[r²SCAN] MgCoF6 in R-3: phonon mean free path at 50% cumulative lattice thermal conductivity at 300 K (BTE, r2SCAN) = 13.6 nm, four-phonon scattering fraction for heat-carrying modes at 300 K from the Boltzmann transport equation with r2SCAN = 15.1 %